Relaxed structures from a DFT study of Mn on Al's site at the As core of the 90° Shockley partial in AlAs (F-43m)

They can include metastable forms and reference structures, such as a clean host or a free molecule. Learned potentials proposed many of the starting structures, and made any amorphous part.

The defect in the dipole's cell (Al287As288Mn, charge -2, net moment 4 μB), relaxed in r2SCAN:
576
Lattice="19.6482 -19.728 0.0167 22.0094 19.728 -0.0284 0 0 16.0645" pbc="T T T"
As 20.432 -16.861 0.021
Al 22.73 -16.035 0.019
As 15.685 -13.554 0.018
As 22.628 -13.575 0.009
Al 18.006 -12.737 0.016
As 17.977 -10.271 0.009
As 11.001 -10.243 0.021
Al 20.298 -9.455 0.005
As 20.333 -6.994 0.003
Al 29.479 -6.275 0.003
Al 8.606 -6.127 0.019
As 8.512 -3.671 0.021
Al 3.8 -2.871 0.017
As 38.119 -0.412 0.026
Al 1.089 0.409 0.029
Al 7.928 0.397 0.042
As 35.464 2.864 0.03
Al 37.785 3.703 0.004
Al 16.7 3.761 -0.007
As 30.705 6.13 0.02
As 16.759 6.205 0
As 23.657 6.152 -0.008
Al 19.058 7.007 -0.006
Al 25.997 6.95 -0.002
Al 33.022 6.997 0.01
As 26.011 9.424 -0.003
As 19.063 9.461 0.002
Al 14.443 10.249 0.019
Al 21.367 10.281 -0.006
Al 28.334 10.265 0.008
As 21.312 12.741 -0.004
As 28.296 12.735 -0.004
Al 16.671 13.555 0.019
Al 23.621 13.56 -0.008
As 23.498 16.02 -0.013
Al 18.816 16.862 0.011
As 36.191 -3.717 0.057
Al 31.677 -2.885 0.093
As 3.429 -0.423 0.08
As 31.399 -0.426 0.053
Al 35.734 0.389 0.108
Al 30.757 3.642 0.091
As 14.394 12.699 0.061
Al 13.982 0.615 0.247
Al 11.656 0.604 1.357
As 12.255 -3.574 1.859
Al 24.442 0.357 1.853
As 10.977 2.931 1.918
As 16.977 -16.842 2.032
Al 19.285 -16.021 2.03
As 19.176 -13.561 2.022
As 26.068 -13.535 1.989
Al 14.498 -12.739 2.029
Al 21.485 -12.745 2.017
As 14.487 -10.258 2.017
As 21.446 -10.286 2.011
As 28.336 -10.285 1.989
Al 23.752 -9.461 2.009
Al 30.65 -9.518 2
Al 9.831 -9.399 2.035
Al 16.819 -9.438 2.019
As 30.623 -7.088 2.001
As 16.856 -6.97 2.02
As 23.772 -7.009 2.006
As 9.838 -6.904 2.025
Al 19.194 -6.156 2.012
Al 26.08 -6.201 2.002
Al 12.189 -6.058 1.954
As 26.156 -3.754 1.988
As 5.022 -3.677 2.032
As 19.328 -3.696 2.015
Al 28.464 -2.975 2.019
Al 21.672 -2.861 1.992
Al 14.701 -2.813 1.983
As 22.048 -0.418 1.983
Al 17.555 0.41 2.024
Al 39.3 0.425 1.997
As 24.752 2.829 1.968
As 4.229 2.863 2.006
As 17.784 2.872 1.999
Al 27.149 3.583 1.959
Al 34.21 3.629 2.041
Al 6.493 3.747 1.965
Al 20.093 3.7 1.995
Al 13.244 3.795 1.965
As 27.182 6.084 1.983
As 34.184 6.126 2.012
As 13.301 6.23 1.997
As 20.188 6.163 1.999
Al 29.519 6.934 2.032
Al 8.718 7.004 1.953
Al 15.606 7.001 2.004
Al 22.504 6.987 1.995
As 15.604 9.447 2.016
As 29.523 9.432 2.015
As 22.525 9.453 2.001
Al 17.899 10.272 2.006
Al 24.845 10.273 1.999
As 17.845 12.727 2.009
As 24.806 12.742 2
Al 20.138 13.557 2.002
Al 27.126 13.585 2.004
As 20.011 16.013 1.996
Al 22.301 16.846 1.992
As 21.977 19.301 1.996
Al 32.875 -6.18 2.069
As 32.777 -3.715 2.134
Al 7.348 -2.796 2.063
Al 35.035 -2.825 2.06
As 29.03 -0.587 2.117
As 15.277 -0.42 2.059
As 34.462 -0.436 2.063
Al 4.638 0.416 2.062
As 31.898 2.703 2.08
As 7.019 -0.348 2.182
Mn 31.629 0.12 2.417
As 11.797 -0.388 3.675
Al 11.197 -2.759 3.928
Al 27.749 0.375 3.922
Al 35.817 0.408 3.906
Al 9.873 3.778 3.948
As 20.442 -16.858 4.036
Al 22.743 -16.033 4.034
As 15.695 -13.552 4.032
As 22.631 -13.577 4.024
Al 24.929 -12.753 4.014
Al 18.014 -12.734 4.029
As 10.993 -10.27 4.038
As 17.984 -10.272 4.023
As 24.882 -10.304 4.013
Al 20.304 -9.454 4.019
Al 27.185 -9.508 4.003
Al 13.316 -9.397 4.017
As 27.174 -7.075 4.009
As 20.339 -6.994 4.016
As 13.334 -6.906 3.995
Al 29.491 -6.359 4.024
Al 22.655 -6.163 4.01
Al 15.694 -6.119 4.026
Al 8.678 -6.009 4.035
As 29.473 -3.955 4.011
As 15.798 -3.652 4.034
As 22.779 -3.707 4.005
As 36.236 -3.733 4.015
As 8.707 -3.492 4.042
Al 3.78 -2.88 4.03
Al 25.104 -2.886 3.994
Al 18.183 -2.849 4.017
As 3.436 -0.427 4.024
As 25.421 -0.435 3.955
As 38.183 -0.412 3.994
Al 1.112 0.414 4.012
Al 14.097 0.392 4.033
Al 20.933 0.416 4.006
As 28.272 2.801 4.017
As 14.335 2.864 3.958
As 21.236 2.871 3.997
As 35.49 2.871 4.025
As 7.571 3.007 3.999
Al 16.635 3.691 3.997
Al 23.582 3.683 3.966
Al 37.803 3.711 4.01
As 9.864 6.223 3.955
As 16.727 6.152 4.007
As 23.668 6.155 3.993
Al 12.162 7.015 4
Al 19.032 6.977 4.004
Al 26.007 6.964 3.979
Al 32.999 6.962 4.016
As 19.049 9.436 4.007
As 26.031 9.448 3.998
As 12.149 9.451 4.005
Al 14.449 10.254 4.015
Al 21.354 10.266 4.007
Al 28.359 10.308 4.009
As 14.409 12.699 4.026
As 21.303 12.727 4.007
As 28.356 12.8 4.006
Al 16.691 13.543 4.015
Al 23.611 13.55 4.005
As 23.484 16.009 4
Al 18.851 16.86 3.999
As 18.584 -0.408 4.072
Al 30.712 3.539 4.05
As 30.677 6.058 4.053
Al 31.67 -3.022 4.243
Al 8.045 0.606 4.275
As 31.192 -0.64 4.859
Al 10.368 0.598 5.384
As 28.883 -0.645 5.812
As 10.989 2.93 5.935
As 16.973 -16.847 6.05
Al 19.286 -16.026 6.047
As 19.174 -13.565 6.04
As 26.066 -13.535 6.037
Al 14.517 -12.72 6.035
Al 21.485 -12.748 6.034
As 21.444 -10.288 6.029
As 28.339 -10.29 6.012
As 14.493 -10.247 6.022
Al 23.751 -9.464 6.019
Al 30.65 -9.516 6.037
Al 9.828 -9.402 6.04
Al 16.826 -9.437 6.028
As 30.644 -7.085 6.045
As 16.864 -6.975 6.021
As 23.768 -7.012 6.02
As 9.835 -6.908 6.04
Al 19.198 -6.159 6.021
Al 26.079 -6.224 6.017
Al 12.184 -6.058 6.023
As 26.145 -3.776 6.016
As 4.997 -3.707 6.029
As 19.331 -3.701 6.016
As 12.243 -3.57 6.024
Al 28.457 -3.058 5.999
Al 21.672 -2.866 6.01
Al 35.127 -2.925 6.037
Al 7.311 -2.813 6.033
As 34.865 -0.462 5.964
As 22.035 -0.42 6.013
Al 24.359 0.428 5.97
Al 39.334 0.425 5.989
As 4.219 2.867 6.032
As 17.759 2.87 6.01
As 24.703 2.878 5.999
Al 6.492 3.745 6.033
Al 13.278 3.723 5.976
Al 20.081 3.692 5.999
Al 27.067 3.687 5.977
Al 34.303 3.691 6.045
As 13.298 6.175 5.993
As 20.181 6.157 6.01
As 27.149 6.155 6.007
As 34.206 6.163 6.027
Al 8.72 6.996 5.976
Al 15.596 6.985 6.012
Al 22.501 6.976 6.001
Al 29.497 6.96 6.024
As 15.599 9.437 6.02
As 22.519 9.442 6.012
As 29.515 9.449 6.021
Al 17.901 10.253 6.015
Al 24.84 10.26 6.006
As 17.854 12.705 6.01
As 24.794 12.726 6.01
Al 20.144 13.551 6.016
Al 27.112 13.564 6.008
As 20.022 16.011 6.006
Al 22.313 16.847 6.012
As 22.028 19.31 6.009
Al 32.942 -6.295 6.085
As 32.915 -3.866 6.147
Al 14.66 -2.791 6.06
As 6.745 -0.414 6.106
Al 4.47 0.405 6.072
Al 17.385 0.422 6.064
As 31.978 2.817 6.137
As 14.997 -0.346 6.181
Al 32.633 0.434 6.478
As 10.218 -0.406 7.686
Al 10.83 -2.786 7.939
As 25.527 -0.422 7.937
Al 27.906 0.411 7.869
Al 35.962 0.388 7.948
Al 9.889 3.757 7.95
As 15.685 -13.556 8.049
As 22.638 -13.568 8.043
Al 18.009 -12.735 8.048
Al 24.926 -12.708 8.031
As 17.978 -10.27 8.041
As 24.898 -10.26 8.029
Al 20.3 -9.452 8.037
Al 27.21 -9.466 8.019
Al 13.323 -9.426 8.033
As 13.362 -6.951 8.009
As 20.334 -6.989 8.035
As 27.226 -7.015 8.025
Al 22.654 -6.163 8.028
Al 29.539 -6.232 8.042
Al 8.603 -6.125 8.05
Al 15.712 -6.145 8.031
As 29.607 -3.772 8.033
As 36.269 -3.793 8.031
As 15.845 -3.688 8.025
As 22.779 -3.701 8.024
Al 18.206 -2.865 8.027
Al 25.103 -2.869 8.008
As 18.584 -0.423 8.02
As 38.273 -0.434 8.018
Al 20.906 0.424 8.004
As 7.633 2.87 8.014
As 21.211 2.877 8.017
As 28.254 2.852 7.976
As 14.418 3.013 8.011
Al 23.548 3.703 8.007
Al 37.806 3.707 8.036
Al 16.702 3.764 8.023
As 30.659 6.116 8.044
As 9.859 6.199 7.978
As 16.759 6.209 8.025
As 23.647 6.165 8.02
Al 12.167 6.971 8.004
Al 19.06 7.006 8.024
Al 25.98 6.976 8.018
Al 32.995 6.971 8.031
As 12.158 9.406 8.013
As 26.002 9.444 8.025
As 19.061 9.46 8.03
Al 14.458 10.212 8.044
Al 21.368 10.274 8.025
Al 28.329 10.272 8.029
As 21.312 12.735 8.028
As 28.293 12.74 8.024
Al 16.712 13.489 8.028
Al 23.623 13.553 8.025
As 23.5 16.014 8.023
Al 18.876 16.828 8.026
As 20.441 -16.859 8.058
Al 22.738 -16.03 8.054
As 10.989 -10.264 8.053
As 8.509 -3.669 8.054
Al 3.802 -2.874 8.052
As 3.443 -0.426 8.12
Al 1.111 0.411 8.075
Al 7.925 0.395 8.076
As 35.488 2.832 8.054
Al 30.653 3.63 8.071
As 14.428 12.651 8.08
Al 31.925 -3.027 8.207
Al 13.985 0.614 8.28
As 32.499 -0.627 8.739
Al 11.658 0.602 9.389
As 34.762 -0.613 9.846
As 12.255 -3.573 9.891
As 28.804 -0.486 9.9
As 26.068 -13.537 10.022
Al 21.488 -12.741 10.048
As 14.475 -10.277 10.048
As 21.45 -10.282 10.042
As 28.335 -10.292 10.022
Al 23.757 -9.454 10.039
Al 30.652 -9.541 10.031
Al 16.811 -9.448 10.05
As 30.639 -7.113 10.033
As 23.781 -6.998 10.034
Al 19.187 -6.16 10.043
Al 26.092 -6.193 10.026
Al 12.188 -6.057 9.986
As 19.32 -3.697 10.045
As 26.182 -3.733 10.013
Al 21.661 -2.862 10.029
Al 28.492 -2.948 10.018
Al 14.701 -2.812 10.017
As 22.015 -0.412 10.012
Al 24.368 0.418 9.965
Al 39.318 0.428 10.043
As 4.23 2.861 10.042
As 10.979 2.928 9.951
As 17.785 2.876 10.034
As 24.709 2.87 10.012
Al 34.201 3.581 10.047
Al 6.493 3.745 9.999
Al 20.094 3.704 10.04
Al 27.077 3.673 10.008
Al 13.247 3.79 9.999
As 27.151 6.145 10.026
As 34.153 6.084 10.035
As 13.305 6.224 10.031
As 20.187 6.167 10.038
Al 8.717 6.998 9.985
Al 15.611 6.991 10.04
Al 22.505 6.985 10.04
As 22.522 9.452 10.041
As 29.515 9.453 10.041
Al 17.905 10.259 10.045
Al 24.843 10.271 10.042
As 24.802 12.74 10.041
Al 20.145 13.545 10.042
Al 27.123 13.583 10.039
As 20.02 16.003 10.043
Al 22.309 16.84 10.034
As 21.987 19.297 10.042
As 16.986 -16.845 10.065
Al 19.295 -16.02 10.065
As 19.178 -13.561 10.053
Al 14.48 -12.762 10.057
Al 9.829 -9.397 10.063
As 16.85 -6.978 10.051
As 9.837 -6.903 10.055
Al 32.929 -6.327 10.128
As 5.018 -3.679 10.07
Al 35.142 -3.045 10.059
Al 7.346 -2.798 10.098
As 15.281 -0.419 10.094
Al 4.635 0.414 10.107
Al 17.559 0.413 10.064
As 31.767 2.787 10.125
Al 29.494 6.966 10.054
As 15.609 9.434 10.057
As 17.852 12.712 10.055
As 32.891 -3.901 10.235
As 7.017 -0.349 10.22
Al 31.037 0.414 10.371
As 11.8 -0.388 11.708
Al 27.681 0.413 11.857
Al 24.928 -12.753 12.046
As 24.88 -10.303 12.043
Al 20.3 -9.458 12.049
Al 27.184 -9.507 12.033
Al 13.317 -9.397 12.048
As 27.171 -7.071 12.035
As 20.335 -6.997 12.044
As 13.335 -6.906 12.026
Al 29.488 -6.356 12.034
Al 22.651 -6.164 12.039
As 29.478 -3.945 12.005
As 22.772 -3.706 12.031
Al 25.094 -2.883 12.018
Al 11.199 -2.758 11.961
As 25.385 -0.427 12.009
As 38.106 -0.424 11.991
Al 35.731 0.414 12
As 28.237 2.827 12.025
As 14.337 2.864 11.994
As 21.238 2.871 12.044
As 35.463 2.863 12.04
As 7.571 3.004 12.032
Al 16.637 3.69 12.036
Al 37.798 3.697 12.033
Al 9.873 3.774 11.981
As 9.863 6.219 11.987
As 16.728 6.152 12.048
As 23.669 6.152 12.044
Al 12.161 7.006 12.033
Al 19.033 6.978 12.047
Al 33 6.967 12.048
As 12.149 9.44 12.04
As 26.031 9.447 12.047
Al 28.356 10.31 12.05
As 28.356 12.801 12.041
Al 23.609 13.55 12.047
As 23.478 16.01 12.048
Al 18.85 16.848 12.045
As 20.442 -16.859 12.074
Al 22.743 -16.034 12.069
As 15.683 -13.565 12.06
As 22.63 -13.577 12.056
Al 18.007 -12.743 12.059
As 10.993 -10.267 12.064
As 17.979 -10.279 12.053
Al 15.695 -6.119 12.058
Al 8.678 -6.009 12.068
As 36.245 -3.76 12.111
As 15.8 -3.652 12.066
As 8.708 -3.492 12.074
Al 3.776 -2.881 12.07
Al 18.185 -2.848 12.054
As 3.422 -0.429 12.069
As 18.592 -0.407 12.111
Al 1.093 0.411 12.069
Al 14.099 0.391 12.068
Al 20.945 0.415 12.07
Al 30.639 3.649 12.119
Al 23.584 3.679 12.053
As 30.654 6.129 12.081
Al 26.005 6.963 12.056
As 19.047 9.439 12.056
Al 14.458 10.217 12.073
Al 21.353 10.266 12.05
As 14.426 12.652 12.118
As 21.299 12.728 12.055
Al 16.699 13.513 12.073
Al 31.697 -3.059 12.21
Al 8.047 0.604 12.31
As 31.173 -0.646 12.595
Al 10.37 0.598 13.416
As 28.895 -0.667 13.657
As 28.333 -10.291 14.042
Al 23.743 -9.47 14.048
As 23.757 -7.019 14.047
Al 26.064 -6.221 14.041
As 26.109 -3.776 14.038
As 19.338 -3.702 14.047
Al 28.42 -3.072 13.995
As 10.989 2.93 13.968
As 17.761 2.868 14.048
Al 13.277 3.724 14.011
Al 20.085 3.688 14.047
As 13.297 6.176 14.029
Al 8.718 6.995 14.006
Al 22.502 6.975 14.049
As 24.796 12.724 14.049
Al 27.114 13.562 14.045
As 21.95 19.312 14.046
As 16.952 -16.853 14.08
Al 19.271 -16.035 14.077
As 19.164 -13.572 14.07
As 26.064 -13.536 14.068
Al 21.476 -12.754 14.065
Al 14.525 -12.712 14.07
As 21.437 -10.294 14.059
As 14.497 -10.241 14.053
Al 30.643 -9.512 14.062
Al 9.831 -9.401 14.073
Al 16.829 -9.435 14.06
As 30.621 -7.08 14.068
As 16.867 -6.973 14.052
As 9.838 -6.907 14.071
Al 32.906 -6.26 14.128
Al 19.202 -6.158 14.054
Al 12.186 -6.057 14.054
As 4.999 -3.709 14.064
As 12.246 -3.569 14.055
Al 21.68 -2.866 14.055
Al 35.061 -2.913 14.098
Al 7.313 -2.814 14.066
Al 14.663 -2.79 14.093
As 6.745 -0.415 14.14
As 22.075 -0.427 14.061
As 34.791 -0.448 14.053
Al 4.47 0.405 14.106
Al 17.39 0.419 14.102
Al 24.441 0.365 14.134
Al 39.22 0.411 14.052
As 24.738 2.837 14.06
As 4.22 2.867 14.065
As 31.972 2.896 14.099
Al 27.117 3.613 14.074
Al 6.493 3.744 14.064
Al 34.298 3.716 14.077
As 27.169 6.105 14.066
As 20.183 6.154 14.05
As 34.215 6.184 14.056
Al 15.597 6.982 14.057
Al 29.498 6.969 14.091
As 15.601 9.431 14.081
As 22.521 9.441 14.052
As 29.516 9.455 14.061
Al 17.896 10.264 14.065
Al 24.842 10.258 14.052
As 17.843 12.72 14.085
Al 20.133 13.563 14.061
As 19.999 16.027 14.067
Al 22.293 16.855 14.054
As 32.835 -3.82 14.201
As 15 -0.346 14.215
Al 32.542 0.497 14.25
As 10.22 -0.407 15.716
Al 28.958 0.322 15.935
Al 27.188 -9.487 16.049
As 13.368 -6.941 16.041
Al 10.832 -2.787 15.971
As 25.743 -0.466 16.012
Al 20.927 0.409 16.043
As 28.424 2.766 16.023
As 7.634 2.872 16.045
As 14.415 3.014 16.044
Al 9.89 3.762 15.981
As 9.859 6.205 16.01
Al 12.164 6.983 16.037
As 12.151 9.422 16.045
Al 24.917 -12.719 16.062
As 24.88 -10.276 16.06
Al 13.334 -9.413 16.066
As 27.177 -7.047 16.053
Al 22.652 -6.167 16.062
Al 15.718 -6.14 16.063
As 29.468 -3.846 16.05
As 15.851 -3.685 16.057
As 22.785 -3.715 16.059
Al 18.214 -2.866 16.061
Al 25.096 -2.817 16.051
As 18.595 -0.425 16.053
As 21.228 2.866 16.053
Al 23.576 3.684 16.051
